Simulation summary

* Bi1 O3 Tl3 (P31m, No. 157): rev-vdW-DF2 density 7.83 g/cm3, ΔE vs. competing phases 143 meV atom⁻¹
* Ge1 Ti1 Y1 (I4/mmm, No. 139): DFT (PBE) density 5.47 g/cm3, ΔE vs. competing phases 23 meV atom⁻¹, E_coh per atom 5.09 eV/atom, N(EF) 0.83 per eV per atom
* Bi2 Mg1 Te4 (R3̄m, No. 166): r²SCAN+rVV10 density 6.94 g/cm3, ΔE vs. competing phases 9 meV atom⁻¹, E_coh per atom 2.89 eV/atom
* As1 Se5 Ta3 (Cm, No. 8): optB86b-vdW density 8.60 g/cm3, ΔE vs. competing phases 124 meV atom⁻¹, N(EF) 0.94 per eV per atom
* ordered KMg₀.₅Cd₀.₅Br₃ (P2₁/m, No. 11): r2SCAN meta-GGA density 3.90 g/cm3, ΔE vs. competing phases 1 meV atom⁻¹, E_coh per atom 2.89 eV/atom
* Co3 Ga2 Sn1 (Cmmm, No. 65): r2SCAN meta-GGA density 8.03 g/cm3, ΔE vs. competing phases 47 meV atom⁻¹, E_coh per atom 3.93 eV/atom, N(EF) 0.65 per eV per atom
* Cs2 H6 In1 Y1 (Fm3̄m, No. 225): r2SCAN meta-GGA density 3.68 g/cm3, ΔE vs. competing phases 249 meV atom⁻¹, E_coh per atom 2.38 eV/atom
* Zr5Nb (P-62m): r2SCAN meta-GGA density 6.75 g/cm3, ΔE vs. competing phases 106 meV atom⁻¹, E_coh per atom 5.71 eV/atom, N(EF) 1.30 per eV per atom
* ordered Sr₀.₅Ca₀.₅S (P3̄m1, No. 164): r²SCAN+rVV10 density 3.15 g/cm3, E_coh per atom 4.95 eV/atom
* Li2 Mn2 O1 Se2 (I4/mmm, No. 139): r²SCAN+rVV10 density 4.32 g/cm3, E_coh per atom 3.99 eV/atom
* W2Co3Be (Cmcm), no spin: r2SCAN meta-GGA density 13.53 g/cm3, E_coh per atom 5.62 eV/atom, N(EF) 1.053 per eV per atom
* As1 F3 (Pnma, No. 62): PBE+D3 density 3.18 g/cm3
* FeOsCl8 (C2/c): r²SCAN+U+rVV10 density 3.70 g/cm3, ΔE vs. competing phases -3 meV atom⁻¹
* Hg2 Si1 Te4 (I4̄, No. 82): r2SCAN meta-GGA density 6.75 g/cm3, ΔE vs. competing phases -8 meV atom⁻¹, E_coh per atom 2.26 eV/atom
* Fe3 Li1 O5 (P2₁, No. 4): DFT (PBE) density 3.56 g/cm3, ΔE vs. competing phases 18 meV atom⁻¹, E_coh per atom 4.99 eV/atom
* Cl3 Cs1 Eu1 (Pm3̄m, No. 221): r2SCAN meta-GGA density 3.64 g/cm3, ΔE vs. competing phases 11 meV atom⁻¹, E_coh per atom 3.92 eV/atom
* Mg2PoTe (Pbam): r²SCAN+rVV10 density 4.53 g/cm3, ΔE vs. competing phases 21 meV atom⁻¹, E_coh per atom 3.01 eV/atom
* Cs1 Mg1 Sb1 (P4/nmm, No. 129): r2SCAN meta-GGA density 4.21 g/cm3, E_coh per atom 2.39 eV/atom
* KCoO2 (P4/nmm): r²SCAN+U density 3.78 g/cm3 [measured: density 3.65 g/cm³ (tetragonal, powder, directly measured, not X-ray density)]
* ordered TlI₀.₅Br₀.₅ (Fm3̄m, No. 225): rev-vdW-DF2 density 7.44 g/cm3, ΔE vs. competing phases 13 meV atom⁻¹
* Cl2 I1 Rb1 (R3̄m, No. 166): r2SCAN meta-GGA density 3.48 g/cm3, ΔE vs. competing phases -27 meV atom⁻¹, E_coh per atom 2.40 eV/atom
* Cl5 Na1 Ti1 (P1, No. 1): r2SCAN meta-GGA density 1.91 g/cm3, ΔE vs. competing phases 29 meV atom⁻¹, E_coh per atom 3.64 eV/atom
* Ge1 Hf1 Te1 (P4/nmm, No. 129): r2SCAN meta-GGA density 8.90 g/cm3, ΔE vs. competing phases -26 meV atom⁻¹, N(EF) 0.21 per eV per atom [measured: density 9.88 g/cm³ (tetragonal, X-ray density)]
* Cs2HgPdF6 (P4/mmm): r2SCAN meta-GGA density 6.34 g/cm3, ΔE vs. competing phases 8 meV atom⁻¹, E_coh per atom 3.28 eV/atom